Simulation summary

IrAl (Pm-3m), free-standing 0.85 nm thick (110) film, 4-atomic-layer-thick film by RPBE on rescaled r2SCAN geometries (remark: not checked against measurements) -> energy ΔE above the bulk crystalline phase (T = 0 K) 0.353 eV/atom, excess energy per unit nominal surface area at 0 K 1.74 J m⁻²
interstitially incorporated Ta in amorphous Ta75Si25, relaxation started from the biggest holes in the network, averaged over sites by PBEsol on r2SCAN geometries (remark: not checked against measurements; a learned potential made the glass) -> insertion energy relative to bulk Ta 1.47 eV
cubic zinc(II) selenide, Sn-on-Zn substitution (Sn_Zn), net charge +2 per defect, number density 1 x 10^20/cm^3, scattering by free charge carriers excluded by PBEsol (partly with r2SCAN force constants) + T-matrix and Boltzmann transport (remark: the same calculation in r2SCAN missed its lab check on dopants that give free carriers; the defect's scattering is probably a little low; the change in the bonds probably reaches beyond the atoms calculated) -> defect contribution to the mean phonon scattering rate at 0.5 THz 0.044 ns⁻¹, defect contribution to the mean phonon scattering rate at 1 THz 0.94 ns⁻¹, defect contribution to the mean phonon scattering rate at 1.5 THz 12 ns⁻¹, defect contribution to the mean phonon scattering rate at 2 THz 61 ns⁻¹, defect contribution to the mean phonon scattering rate at 3 THz 18 ns⁻¹
clean W(110), O atom (bonded to C, and to 2 W of the surface; one of 2 alike) of intact adsorbed tricarbonyl(2,3-dimethylbutadiene)ruthenium, adsorbed at a surface density of 0.88 × 10¹⁴ per cm² by PBEsol ΔSCF on r2SCAN+rVV10 geometries (remark: its lab check passed, but had no case like this; at best metastable, as a reacted form is lower) -> O 1s XPS peak position on a Fermi-referenced binding-energy scale calibrated with one measured line 531.61 eV
Ba3Pt4Al4 (Cmcm), r2SCAN-relaxed structure, b < a < c by LAK -> (ρ₀λ)_a, constant mean free path 26.5 ×10⁻¹⁶ Ω m², product of bulk resistivity and electron mean free path for current along b, with constant mean free path 35.7 ×10⁻¹⁶ Ω m², product of bulk resistivity and electron mean free path for current along c, with constant mean free path 24.5 ×10⁻¹⁶ Ω m², ρ·λ (constant-MFP model, with ρ taken as 3/Tr σ) 28.2 ×10⁻¹⁶ Ω m²
gaseous NbCl5(CO), name: carbonylpentachloroniobium by ωB97X-D3(BJ) -> ZPVE 0.396 eV, minimum harmonic frequency ω_min 66 cm⁻¹, highest harmonic frequency ω_max 2307 cm⁻¹
gas-phase dissociative ionization e⁻ + EtC≡CEt → CH3CHCCCH2CH3⁺ + H + 2 e⁻, parent molecule: 3-hexyne by r2SCAN-D4//ωB97X-D3(BJ) -> thermochemical threshold at 0 K 10.51 eV
vapor-phase elimination of atomic I from CI2 to give CI by CCSD(T)//ωB97X-D3(BJ) (remark: not checked against measurements) -> dissociation energy at 0 K 2.04 eV
monoclinic Hf0.5Zr0.5O2, space group P21/c, doped with gadolinium (6.25% of cation sites) and containing 1.56% compensating oxygen vacancies, +3% biaxial strain relative to the polar phase's (001) plane, lowest-energy orientation for this phase, one Hf15Zr15Gd2O63 SQS cell by r2SCAN+rVV10 -> mean Born effective charge on Gd atoms 3.95 e, mean Born effective charge on Hf atoms 5.13 e, mean Born effective charge on Zr atoms 5.21 e, mean Born effective charge on O atoms -2.59 e
wurtzite GaN (P63mc), interstitial Mo, in its lowest form at each charge by r2SCAN meta-GGA (remark: not checked against measurements) -> charge-state transition level (2+/3+) referenced to the VBM 1.01 eV, pressure coefficient of the (+3/+2) transition level relative to the valence band maximum -7 meV/GPa, d(EC − ET)/dp, +3/+2 level 42 meV/GPa
amorphous In-Ga-Zn oxide (In:Ga:Zn = 4:2:3), O atom (bonded to 1 In, 1 Ga and 2 Zn; 3.93 Å from the defect) at an O vacancy (charge +2; the missing O was bonded to 2 In, 1 Ga and 1 Zn; nearest metals Ga at 2.1 Å, In at 2.4 Å, In at 2.5 Å, Zn at 2.7 Å and In at 3.0 Å) by HSE06 on r2SCAN geometries (remark: such values missed their lab check; a learned potential made the glass) -> oxygen-17 quadrupolar coupling C_Q 1.47 MHz
2H-WSe2 (P63/mmc) with Ta on 3.12% of the W sites (5.0×10²⁰ cm⁻³), bulk layered crystal, periodic array of neutral dopants, at the undoped r2SCAN+rVV10 lattice, no spin-orbit coupling by r2SCAN on r2SCAN+rVV10 geometries (remark: the same calculation in HSE06 missed its lab check; the sampled k-points may miss some valleys) -> optical mass m_opt with the acceptors replaced by host atoms and jellium at the same hole count 0.889 m₀, unscreened Drude plasma frequency of the pure host with equivalent jellium-compensated hole doping 0.884 eV